## CdLiKSe$_2$ [C2/m]
r²SCAN results
conduction-band effective mass: 0.24 mₑ

## W$_7$Nb [P4/mmm], under uniaxial strain of +3.6% in the [110] direction
GFN1-xTB (tight binding) results
cell volume per atom: 16.9 Å³ per atom

## RbCsBrI [P4/mmm], under uniaxial strain of -2% in the [100] direction
GGA-PBEsol results
total energy per atom referenced to zero strain: 0.602 meV atom⁻¹
σ$_{uniaxial}$ (tensile > 0): -0.173 GPa

## Mn2Rh5Cu [I4/mmm]
PBEsol+DMFT results
remark: not the ground state
maximum dynamically screened moment of a d shell in the paramagnetic state: 3.309 μ_B
largest instantaneous d-shell magnetic moment: 3.552 μ_B